Crystal  Space group  Theory  Remark  Result
YCuOTe  P4/nmm  HSE06  -  computed Eg (direct) 2.67 eV; computed Eg (with SOC) 1.91 eV
NdTm3S6 (neodymium thulium sulfide)  P21/m  HSE06  4f levels left out  computed Eg (direct) 1.79 eV
KIrO2  R-3m  HSE06  -  computed Eg (direct) 3.75 eV
monoclinic MoO2  P21/c  HSE06  -  computed Eg (direct) 1.06 eV